First-principles data

compound & symmetry & case & functional & result \\
\hline
Mg$_6$GaSb & Pmm2, no. 25 & Sn dopant on a Sb site, 1 in 4 & GGA-PBE & N(E) within ~0.4 eV of E$_F$ 0.431 states/eV per atom \\
BaCaSn2O6 & Fm-3m & - & PW91 & volume 14 Å^3/atom \\
ordered Sn$_{0.25}$Si$_{0.75}$ & Pmma, no. 51 & (100) surface plane, 4.0 Å film, hydrogen-capped & GGA-PBE & calculated direct band gap 1.354 eV \\
ZnInAlS$_4$ & R3m, no. 160 & - & HSE & calculated direct band gap 2.372 eV \\